First-principles data

When Si–O hydrolysis (cluster: Si(OH)₃-OSi(OH)₃, model for: SiO₂, reagent and solvent: water) (associative pathway in pure water, 2 extra explicit H2O) is calculated with ωB97M-V/C-PCM//B3LYP-D4 (remark: this method missed its lab check; in ωB97M-V/SMD it lies below a neighboring minimum, so is no barrier from that side), the ΔG of TS1 for Si-O bond formation at 25 °C with respect to the separate reactants is 53.6 kJ/mol and the G_rel of the 2nd TS (H transfer, 25 °C, reference: reactants at infinite separation) is 83.0 kJ/mol.
We ran r2SCAN on a freestanding nanowire (growth direction [001], diameter 0.55 nm) of titanium disilicide in Cmcm, orthorhombic (6 atoms per unit cell, composition Ti₂Si₄) (remark: magnetic here, unlike the bulk, perhaps spuriously) and found that its max. site magnetic moment is 0.71 Bohr magnetons, its minimum local magnetic moment (negative if antiparallel to the largest) is -0.03 Bohr magnetons and its sum of local magnetic moments per 6-atom cell is 1.30 Bohr magnetons.
We ran PBEsol on r2SCAN geometries on an extra Zn atom in fluorosilicate glass (SiOF) with 7% F (charge 0, mean over cells' lowest sites) (remark: not checked against measurements; the glass is a bond-switching model) and found that its solution energy with respect to elemental bulk Zn is 1.56 eV and its incorporation energy relative to an isolated Zn atom is -0.02 eV.
When gaseous CHF2CN⁻ (doublet, much stretched, anion of: difluoroacetonitrile) is calculated with ωB97X-D3(BJ) (remark: the ion is at best metastable), the algebraically smallest Hirshfeld charge of an individual fluorine atom is -0.56 e, the most positive fluorine Hirshfeld atomic charge is -0.11 e, the Hirshfeld charge of the nitrogen atom is -0.34 e, the min. Hirshfeld spin on one F atom is 0.06, the most positive spin population of an individual fluorine atom from Hirshfeld analysis is 0.20 and the Hirshfeld spin density on N is 0.24.
When one W atom on free-standing pristine monolayer 1H-MoS₂, at 4% biaxial tension (at the transition state for crossing the sheet) is calculated with r2SCAN+rVV10, the deformation energy of the sheet is 5.73 eV.
We ran r2SCAN+rVV10 on a short-circuited Au(111)/HfO₂(001)/Au(111) capacitor with a polar Pca2_1 film (8 cation planes thick, fcc Au strained to fit the film, abrupt single-domain model, polarization counted from cubic fluorite, at the interface that the polarization points toward) (remark: not checked against measurements; an electrode reconstructed; the film reconstructed here) and found that its interfacial separation (outermost film cations to first electrode plane) is 2.69 Å, its buckling of the interfacial electrode plane is 0.48 Å, its net Bader charge on the half of the electrode adjacent to the interface is -2.34 e/nm², its avg. Bader charge, outermost film O is -1.26 e and its max. height of film O above the film's terminating cation layer is 0.44 Å.
We ran PBEsol on pseudomorphic Pb on Mo(100) (remark: the same calculation in r2SCAN+rVV10 missed its lab check on wetting) and found that its per-atom energy of deposited monolayer 1 relative to the unstrained bulk metal (negative if the film wets the substrate) is -1.17 eV, its energy cost per atom of growing monolayer 2 from strain-free bulk metal is 0.04 eV, its Δγ = (EML/sub − E_sub − N E_bulk)/A is -1.92 J/m^2 and its subsurface burial energy of the first monolayer, per atom (negative if burial is favored) is 3.52 eV.
When the O-P pair (O_{N}–P_{Si}) in β-trisilicon tetranitride (lowest-energy configuration for each charge state) is calculated with DD-r2SCAN (remark: not checked against measurements), the lowest principal value of the elastic dipole tensor for q = -2, EF = E_VBM (positive = expansive) is 4.9 eV, the P2 (principal elastic dipole components ordered P1 ≤ P2 ≤ P3, positive = expansive), q = -2, EF = E_VBM is 8.3 eV and the largest principal elastic dipole component, q = -2, Fermi level referenced to and set at the VBM (positive sign for lattice dilation) is 13.3 eV.
When B-site Cr (Cr_{B}) in cubic boron nitride (lowest-energy configuration for each charge state) is calculated with DD-r2SCAN (remark: not checked against measurements), the Ω_rel for q = +1 with EF at the valence-band maximum is 9.3 Å3, the defect relaxation volume in charge state +1 at EF = E_CBM is 9.9 Å3, the slope of defect formation energy vs. (001) biaxial tensile strain, charge state +1, Fermi level at VBM is -373 meV/% and the strain derivative of the defect formation energy under uniaxial tension along [110], charge state +1, Fermi level at the VBM is -188 meV/%.
We ran ωB97M-V//ωB97X-D3(BJ) on the gas-phase ion-pair formation e⁻ + BMe2(SiCl3) → BMe2⁺ + SiCl3⁻ + e⁻ (remark: not checked against measurements) and found that its 0 K thermochemical limit for the reaction is 6.75 eV.
When an O atom (bonded to 1 In and 2 Ga; 3.50 Å from the defect) at an O vacancy (charge 0; the missing O was bonded to 2 In and 1 Ga; nearest metals In at 1.7 Å, In at 1.9 Å, Ga at 2.3 Å, In at 3.3 Å and In at 3.7 Å) in amorphous indium gallium zinc oxide with an atomic ratio of In:Ga:Zn = 3:1:2 is calculated with r2SCAN (remark: such values missed their lab check; a learned potential made the glass; it may ionize in a larger cell), the ¹⁷O quadrupole coupling C_Q (eQV_zz/h) is 5.06 MHz and the η (EFG) is 0.14.
When an O atom (bonded to C and Hf; accepting an H bond from O; one of 4 alike) of intact adsorbed Hf(OEt)4 on hydroxylated α-Al2O3(0001), with 15.3 bridging OH per nm² (coverage 0.73 per nm²) is calculated with r2SCAN ΔSCF on r2SCAN+rVV10 geometries (remark: its lab check passed, but had no case like this), the O 1s binding energy (referenced to the vacuum level of the adsorbate-free surface, calibrated to one measured line) is 535.79 eV, the EB(O 1s) − EB(substrate O 1s) is 1.55 eV, the initial-state component of the O 1s binding energy shift with respect to the substrate line is 1.54 eV and the final-state (screening) contribution to the O 1s binding energy shift from the substrate line is 0.01 eV.